At the r²SCAN ΔSCF level, the complex formed by carbon on the nitrogen site and carbon on the nitrogen site in zincblende boron nitride (charge 0, atom: B with 2 N at 1.51 Å and 2 C at 1.63 Å, 1.6 Å from the defect) (remark: such values missed their lab check, which had only other elements; less sure, as charge may have moved towards the hole) shows an EB(B 1s) − EB(B 1s, perfect crystal) of -1.26 eV and a final-state contribution to the B 1s core-level shift relative to the perfect crystal of -0.66 eV.